## Al₁₅FeSb₁₂As₄ (space group R3m)
r2SCAN+rVV10 results
calculated electronic band gap: 0.52 eV

## Al₂SiTe (space group P4̄m2)
DD-RSH-CAM with spin-orbit coupling results
calculated electronic band gap: 0.88 eV

## layered antiperovskite Li₇O₂Br₃ (space group I4/mmm)
an optimally tuned hybrid with spin-orbit coupling results
calculated electronic band gap: 7.23 eV

## AlCdAsSe (space group Pca2₁)
HSE results
calculated electronic band gap: 2.06 eV

## IrTi₈Ga₇F₄₈ (space group P1̄)
r2SCAN+U results
calculated electronic band gap: 1.87 eV

## Be₂Dy₂GeO₇ (space group P4̄2₁m)
HSE results
remark: 4f levels left out
calculated electronic band gap: 6.31 eV

## Cu₅Sm₄P₇ (space group I4̄2m)
HSE results
remark: 4f levels left out
calculated electronic band gap: 0.00 eV

## SnHfO₄ (space group Cmmm)
an optimally tuned hybrid with spin-orbit coupling results
calculated electronic band gap: 4.87 eV

## MoZn₃N₄ (space group Pmn2₁)
HSE results
calculated electronic band gap: 3.28 eV

## Al₇Cu₁₆Zr₆ (space group Fm3̄m)
r²SCAN results
calculated electronic band gap: 0.00 eV

## In₁₆Ca₈O₃₁Te (space group R3m), NSP calculation
r2SCANh results
calculated electronic band gap: 2.42 eV

## BiAs2S4 (space group P1)
HSE results
calculated electronic band gap: 1.84 eV

## BaCaCu (space group Cmcm)
HSE results
calculated electronic band gap: 0.00 eV

## TiMgLi₂O₄ (space group I4̄2m)
HSE results
calculated electronic band gap: 6.64 eV

## SnNiYb (space group Pnma)
r2SCAN+rVV10 results
calculated electronic band gap: 0.00 eV
experiment: band gap = 0 eV (a metal, no gap)

## Sn₇TiZn₈Cu₁₆S₃₂ (space group Cm)
r2SCANh results
calculated electronic band gap: 1.35 eV